{"formula": "HfSiSe", "sg": "P4/nmm, tetragonal", "xc": "DFT (r2SCAN)", "volumetric mass density [g/cm3]": 8.20, "energy relative to competing phases [meV/atom]": -36, "cohesive energy of the solid [eV/atom]": 5.62, "density of states at the Fermi energy [per eV per atom]": 0.17, "lab value": "density 8.65 g/cm³ (tetragonal, X-ray density)"}
{"formula": "SrIr2Si2", "sg": "I4/mmm, tetragonal", "xc": "DFT (r2SCAN)", "magnetic moment [μB per atom]": 0.00}